First-principles data

## C7 Ta4 Zr3 (R3m, #160), biaxially strained by -4.5% in the (0001) plane
LAK results
average DOS within approximately ±0.4 eV of the Fermi level: 0.237 states/eV per atom

## Ag4 Al1 Sc5 (P4/mmm, #123)
HSEsol results
V/N: 19 Å³ per atom

## Ag1 La2 Mg4 Pt1 (Amm2, #38)
HSE results
calculated band gap Eg: 0.0 eV

## Au2 Mo1 Nb2 (I4/mmm, #139)
GGA-PBEsol results
remark: without LO-TO splitting
highest Γ-point phonon frequency: 252 1/cm

## Co6 Ir1 Pt1 (P-6m2, #187)
HISS results
average DOS within approximately ±0.2 eV of the Fermi level: 0.200 states/eV per atom
degree of spin polarisation around EF: -4.29 %
largest local magnetic moment (spin contribution): 2.199 μ_B

## Ag2 Li1 Se4 Ta1 (C2, #5)
GGA-PBEsol results
V/N: 25 Å³ per atom

## C18H12N4 (P-1)
HISS results
remark: doubtful
harmonic average of the effective mass of holes over crystal directions: 0.877 m_0

## Hf2 Mn1 Ni3 (R-3m, #166), parallel spins
GGA-PBEsol results
average DOS within approximately ±0.4 eV of the Fermi level: 0.887 states/eV per atom
degree of spin polarisation around EF: -25.96 %
largest local magnetic moment (spin contribution): 2.256 μ_B

## C1 Si1 Ti1 W1 (R3m, #160), biaxially strained by -2.4% in the (0001) plane
PET-MAD-S 1.6 (machine-learned potential) results
energy relative to the unstrained structure: 11.18 meV/atom
half-trace of the in-plane stress tensor (compression negative): -5.497 GPa

## A15 Nb3Sn (Pm-3n), -3% biaxial strain in the (110) plane, other dimensions held
r2SCAN-L results
remark: doubtful: the cells may differ in a second way, such as a distortion that only some of them made, so their differences needn't come from the stated change
average DOS within approximately ±0.2 eV of the Fermi level: 1.267 states/eV per atom

## FeHg2Al3Ga3 (P-62m)
MS-B86bl results
remark: doubtful: it includes the strain energy of another functional's geometry
ΔEf: 0.0 eV/atom

## Fe3 Se1 (Cmcm, #63)
MACE-MPA-0 (machine-learned potential) results
ΔEf: 0.2 eV/atom

## rhombohedral In2O3, -3% [1-100] uniaxial strain
EV93 results
calculated band gap Eg: 1.7 eV
experiment: unstrained In2O3 (corundum (α), R-3c): optical gap = 3.7 eV

## As7 Lu2 Sb1 Sc6 (Imm2, #44)
SG4 results
V/N: 21 Å³ per atom

## Mg2HgZnSe3S (Cm)
r²SCAN results
V/N: 25 Å³ per atom

## Ag1 Sb1 Te2 (Cmmm, #65)
r²SCAN results
ΔEf: 0.0 eV/atom
experiment: Ag1 Sb1 Te2 (Fm-3m): formation enthalpy = -44.5 kJ/mol (298 K, EMF)